Simulation summary

* monoclinic MgLi$_{2}$SiSe$_{2}$S$_{2}$ (C2, #5): HSE computed electronic band gap 3.9 eV
* tetragonal V$_{2}$Se (P4/nmm, #129), two-dimensional crystal, layer number N = 1: HISS+SOC computed electronic band gap 0.0 eV
* ThPtAl (P-62m), (10-10) surface, 12.5 Å film: r2SCAN+SOC computed electronic band gap 0.0 eV
* monoclinic Hf$_{5}$TiN$_{5}$(100) (C2/m, #12), 14.1 Å thin film: HSEsol computed electronic band gap 0.0 eV
* Ni2Si (P-62m): LDA computed electronic band gap 0.0 eV; vs observed: Ni2Si (Pnma): band gap = 0 eV (metallic, no gap)
* monoclinic barium metatantalate (BaTa$_{2}$O$_{6}$) (C2/m, #12), (110)-oriented surface, 14.3 Å thin film: HISS+SOC computed electronic band gap 6.5 eV; vs observed: bulk BaTa2O6 (orthorhombic): band gap = 4.1 eV
* tetragonal Ta$_{2}$WC$_{3}$(001) (I4/mmm, #139), 6.6 Å thin film: HSE computed electronic band gap 0.0 eV
* tetragonal RuIr$_{5}$Ga$_{4}$(101) (P4/mmm, #123), 11.2 Å thin film: HSE computed electronic band gap 0.0 eV
* CaHgO2 (R-3m), (11-20) surface, 3.6 Å film: HSE12 computed electronic band gap 5.0 eV
* tetragonal YMnPdSi$_{2}$(100) (I$\bar{4}$m2, #119), 4.0 Å thin film: HSE computed electronic band gap 0.0 eV
* tetragonal PtRh$_{3}$Ni$_{2}$Al$_{6}$ (I4mm, #107): GGA-PBEsol computed electronic band gap 0.0 eV
* tetragonal gallium(III) phosphide (GaP) (P4$_{2}$/mnm, #136): evGW0@PBEsol computed electronic band gap 1.9 eV; vs observed: GaP (phase not stated): band gap = 2.25 eV (300 K, thermal band gap)